formula  space group  system  method  remark  result  measured
Mg14Ge5O24  Pbam  neutral O vacancy (site 3 of 9), 86-atom cell  HSE06 hybrid DFT  -  calculated widest band gap in the vicinity of the Fermi level 3.788 eV; calculated electronic gap between occupied and empty levels 3.788 eV  -
hexagonal AlCrLa3S7  P6_3  -  r²SCANh  -  calculated widest band gap in the vicinity of the Fermi level 1.178 eV; calculated electronic gap between occupied and empty levels 0.434 eV; largest on-site spin moment 3.628 Bohr magnetons  -
rhombohedral I6LaRbTl2  R3  Pb(Tl) center (site 1 of 2), 1 in 6  HSE06 hybrid DFT  -  calculated widest band gap in the vicinity of the Fermi level 2.691 eV; calculated electronic gap between occupied and empty levels 0.742 eV; total magnetization of the cell 1 Bohr magnetons; largest on-site spin moment 0.362 Bohr magnetons  -
rhombohedral AgFr3K2Sb2  R-3m  -  HSE06 hybrid DFT  -  calculated widest band gap in the vicinity of the Fermi level 1.276 eV; calculated electronic gap between occupied and empty levels 1.276 eV  -
monoclinic Bi4LiNb3O14  C2/c  V(Bi)^0 center (7-fold site), 44-atom cell  GW (G0W0 from r²SCAN)  -  calculated widest band gap in the vicinity of the Fermi level 1.334 eV; calculated electronic gap between occupied and empty levels 1.334 eV  undoped Bi4LiNb3O14 (C2/c): band gap 3.0 eV
In3GaSeS3  Pm  neutral In vacancy (next to 1 In, 2 S and 1 Se), 32-atom cell  DD-RSH-CAM  -  calculated widest band gap in the vicinity of the Fermi level 1.308 eV; calculated electronic gap between occupied and empty levels 1.308 eV; total magnetization of the cell 1 Bohr magnetons; largest on-site spin moment 0.465 Bohr magnetons  -
cubic CoNbO6Sr2  Fm-3m  La(Sr) center, 1 in 8  HSE06 hybrid DFT  doubtful: the cells may be in different spin or electronic states, so their differences needn't come from the stated change  calculated widest band gap in the vicinity of the Fermi level 1.795 eV; calculated electronic gap between occupied and empty levels 0.000 eV; total magnetization of the cell 8.999 Bohr magnetons  -
In2Al5P3As4  R3m  Si substituting for P (next to 4 Al), 1 in 9  HSE06 hybrid DFT  -  calculated widest band gap in the vicinity of the Fermi level 1.526 eV; calculated electronic gap between occupied and empty levels 0.098 eV; largest on-site spin moment 0.212 Bohr magnetons  -